Computed values

With SOGGA11-X, we obtain for CaCr2S4 (P2/m) (spins parallel) a calculated energy gap of 3.56 eV.
With HSE06 hybrid DFT, we obtain for HfZrTa2N4 (R3m) a calculated energy gap of 0.00 eV.
With PBE0, we obtain for BaCuSF (P4/nmm) a calculated energy gap of 3.47 eV. In the lab, BaCuSF (P4/nmm) shows a band gap of 3.2 eV (P4/nmm, 298 K, bulk, undoped).
With r2SCAN meta-GGA, we obtain for Mn2B (Fddd) ((100) plane strained biaxially by +1.5%) a calculated energy gap of 0.00 eV. Measurements on unstrained Mn2B (phase not stated) find a band gap of 0 eV (a metal, no gap).
Calculations on ordered SnS0.2Te0.8 (Imm2) with DFT-LDA yield a calculated energy gap of 0.00 eV.
Calculations on corundum-type Mg4Ta2O9 (P-3c1) (at 3 GPa) with TPSSh yield a calculated energy gap of 5.38 eV.
With GW (G₀W₀@r2SCAN), we obtain for ordered In0.75Ga0.25Se (R3m) (ε_biax = +2% in the (0001) plane, all other strains zero) a calculated energy gap of 1.02 eV.
Calculations on alpha-CF4 (C2/c) with evGW0@r2SCAN yield a calculated energy gap of 15.19 eV.
Calculations on Ca2SiTe4 (Imma) (Imma atomic arrangement with 46% mixed pairs) with HSE06 hybrid DFT yield a calculated energy gap of 0.00 eV.
Calculations on Ru7Pb3 (C2/m) with HSE12s yield a calculated energy gap of 0.00 eV.
With GGA-PBEsol, we obtain for Pd6CuAuIn2 (P-1) ((001) plane strained biaxially by +1.6%) a calculated energy gap of 0.00 eV.
Calculations on KAgO2 (Pmmm) (ε_biax = -3% in the (001) plane, all other strains zero) with HSE06 hybrid DFT yield a calculated energy gap of 2.45 eV.
With rev-vdW-DF2, we obtain for MnSnS3 (P21/m) (ferromagnetic (010) planes stacked antiferromagnetically) a calculated energy gap of 0.00 eV.
Calculations on UCuBi2 (P4/nmm) with HSE06 hybrid DFT (remark: not the ground state) yield a calculated energy gap of 0.00 eV.
Calculations on Ga4Al2As3Sb3 (P3m1) ((0001) plane strained biaxially by +1.5%) with N12-SX yield a calculated energy gap of 0.31 eV.
With N12-SX, we obtain for CaPb2Te3 (P-3m1) a calculated energy gap of 1.66 eV.
With mBEEF, we obtain for UTcC2 (Pnma) ([001], [100] shear strain component = +4.5%) a calculated energy gap of 0.00 eV.
With RS-DDH, we obtain for ilmenite LiNbO3 (+1.5% axial strain in the [1-100] direction) a calculated energy gap of 6.12 eV. As measured, unstrained LiNbO3 (R3c) has an optical gap of 3.7 eV (298 K).
With MS1, we obtain for chalcopyrite CuGaS2 (I-42d) (-3% axial strain in the [110] direction) a calculated energy gap of 1.22 eV. As measured, unstrained CuGaS2 (chalcopyrite, I-42d) has a band gap of 2.43 eV (direct).
Calculations on SrCaAgMg (Cm) with BEEF-vdW yield a calculated energy gap of 0.00 eV.
Calculations on Nb3HfSi2Sn2 (P-6m2) with r2SCAN meta-GGA yield a calculated energy gap of 0.00 eV.
Calculations on AgSnSb (P3m1) (ε_biax = +1% in the (0001) plane, all other strains zero) with HSE12s yield a calculated energy gap of 0.00 eV.
Calculations on C12H6N2O2S2 (P21/c) (at 2 GPa) with HSE06+D3(BJ) yield a calculated energy gap of 1.50 eV.
Calculations on Nb5Mo (P4/mmm) (+3.6% shear strain between [001] and [110]) with AM05 yield a calculated energy gap of 0.00 eV.